First-principles data

amorphous InGaZnO4 cooled from the melt at 270 K/ps, Zn atom (bonded to 3 O; to 4 O without the defect; 2.54 Å from the defect) at an O vacancy holding one H (charge +1; as H on metal; the missing O was bonded to 1 In, 1 Ga and 2 Zn; nearest metals Ga at 1.9 Å, Zn at 2.4 Å, Zn at 2.5 Å, In at 2.8 Å and Ga at 3.3 Å) / r2SCAN (remark: such values missed their lab check; a learned potential made the glass) / QCC C_Q for Zn-67 55.3 MHz / EFG tensor asymmetry 0.45